Computed values

Crystal & Symmetry & System & Method & Remark & Y 3d core-level binding energy shift relative to substitutional Y on the Hf site in charge state -1 [eV] \\
\hline
ordered Hf0.5Zr0.5O2 & Pc, monoclinic & W–Y defect pair (W_Hf–Y_Hf), polar orthorhombic phase, Hf and Zr in alternate (001) planes, charge +1, atom: Y with 7 O at 2.15 to 2.40 Å, part of the defect & PBEsol ΔSCF on r2SCAN geometries & such values missed their lab check, which had only other elements & 0.41 \\